First-principles data

formula, symmetry, case, method, remark, formation energy [eV per atom]
Hf2SnSSe5, Cm, -, DFT-LDA, doubtful: it includes the strain energy of another functional's geometry, -1.0
Y2ScWHf3N8, "C2/m, no. 12", -, MACE-MPA-0 (machine-learned potential), -, -1.6
ScZrCu4Ga2, "P-6m2, no. 187", -, r2SCAN meta-GGA, -, -0.4
SrCaAu2Ga2, P-3m1, -, vdW-DF3-opt2, doubtful: it includes the strain energy of another functional's geometry, -0.7
Fe6Ge2P, "P-62m, no. 189", -, GGA-PBEsol, -, -0.3
Nb4Ir5, I4/mmm, -, GGA-PBEsol, -, -0.5
ZnCdSe2, Pmn21, -, GGA-PBEsol, -, -0.6
Pd8Cd5Au3Bi2, Cm, -, GGA-PBEsol, -, -0.2
NiPd3Pt4Bi8, "P-3m1, no. 164", -, GGA-PBEsol, -, -0.3
ordered AgGaSe0.75S1.25, "P1, no. 1", -, GGA-PBEsol, -, -0.5
Ti3V2N4, "C2/m, no. 12", -, r2SCAN meta-GGA, -, -1.6
ReTe2, "Pa-3, no. 205", -, r2SCAN meta-GGA, -, 0.2
LiO2, "Pbca, no. 61", -, r2SCAN meta-GGA, -, -1.0
Ca2PtO4, "Pbam, no. 55", -, optB86b-vdW, doubtful: it includes the strain energy of another functional's geometry, -2.2
GaBP2, P3m1, -, r2SCAN meta-GGA, -, -0.2
ordered MgHfSb0.5As0.5, "Cmcm, no. 63", -, r2SCAN meta-GGA, -, -0.5
ordered Ca2AgIn0.5Ga0.5, "R-3m, no. 166", -, DFT-LDA, doubtful: it includes the strain energy of another functional's geometry, -0.4
La6In2N, "Fm-3m, no. 225", -, mBEEF, doubtful: it includes the strain energy of another functional's geometry, -0.7
ordered SnSe1.5Te0.5, "Pm, no. 6", "freestanding sheet, 1-layer-thick film", r²SCAN+D3(BJ), -, -0.3
Ag2AuNTe4, "P-42_1m, no. 113", -, DFT-LDA, -, 0.3
Mn4Fe3CoAl4, "I4mm, no. 107", -, GGA-PBEsol, -, -0.3
Au3CuSn3, "R-3, no. 148", -, vdW-DF3-opt1, doubtful: it includes the strain energy of another functional's geometry, 0.0
ordered LaTe0.5Se0.25S0.25, "P2/m, no. 10", -, r²SCAN+SOC, doubtful: it includes the strain energy of another functional's geometry, -2.1
Ti3MoCo2Si3, "Amm2, no. 38", -, GGA-PBEsol, -, -0.8